Computed values

ordered In2.5Al0.5N2As [P3m1, #156], on the lattice of In5AlN4P2 / DFT (r2SCAN) / density of states within about 0.4 eV of the Fermi level: 0.115 states/eV per atom
AgBiTe2 [P4/mmm, #123] / DFT (r2SCAN) / density of states within about 0.4 eV of the Fermi level: 0.441 states/eV per atom / energy relative to the R-3m structure: 109.0 meV/atom
ordered Ti5Zn4In0.5Ga0.5 [I4/mmm, #139] / SG4 / density of states within about 0.4 eV of the Fermi level: 0.969 states/eV per atom
LiS2 [Pa-3, #205] / DFT (LDA) / density of states within about 0.4 eV of the Fermi level: 0.801 states/eV per atom